{"compound": "Bi2AsSe", "space_group": "No. 13", "method": "r2SCAN+rVV10", "energy of formation [eV/atom]": -0.1}
{"compound": "Ba2SnO2Se2", "space_group": "No. 139", "method": "r²SCAN", "energy of formation [eV/atom]": -2.1}
{"compound": "C10H10Cl2Cr2N2O6", "space_group": "No. 14", "method": "r2SCAN+rVV10", "energy of formation [eV/atom]": -0.5}
{"compound": "C18H18N2O", "space_group": "No. 2", "method": "r2SCAN+rVV10", "energy of formation [eV/atom]": -0.1}
{"compound": "Sr4MnSn3O12", "space_group": "No. 229", "method": "r2SCAN+U", "energy of formation [eV/atom]": -2.5}
{"compound": "Pa2RhC2", "space_group": "No. 139", "method": "r²SCAN", "energy of formation [eV/atom]": -0.7}
{"compound": "Ba4SrBr10", "space_group": "I4/m", "method": "r2SCAN+rVV10", "energy of formation [eV/atom]": -2.5}
{"compound": "Ca3ScAl8", "space_group": "P3m1", "method": "r²SCAN", "energy of formation [eV/atom]": -0.4}
{"compound": "ScRh4ZnIn2", "space_group": "No. 123", "method": "r²SCAN", "energy of formation [eV/atom]": -0.7}
{"compound": "UV3O10", "space_group": "P-1", "method": "r2SCAN+U", "energy of formation [eV/atom]": -2.6}
{"compound": "Fe3Cr2Sn(PO4)6", "space_group": "No. 1", "method": "r2SCAN+U", "energy of formation [eV/atom]": -2.2}
{"compound": "La4Ir2Pt", "space_group": "No. 122", "method": "r²SCAN", "energy of formation [eV/atom]": -0.9}